First-principles data

Ga13Pb2As12Sb3 in Cm, close pair | PBEsol | pair binding energy (negative = bound): 0.000 eV
PtRh₂Sc in P4/mmm, No. 123, substitutional Hf impurity at the Sc site (Hf(Sc)), 1 in 8 | HSE06 | density of electronic states g(E) within roughly 0.4 eV on either side of the Fermi level: 0.582 states/eV per atom
USbSe in P4/nmm, (100) surface, 6.1 Å film | r2SCAN | net magnetic moment μ: 0.9 μ_B/atom
SnGe in R3m, Al substituting for Sn (site 1 of 4), 1 in 16 | PBEsol | density of electronic states g(E) within roughly 0.4 eV on either side of the Fermi level: 0.144 states/eV per atom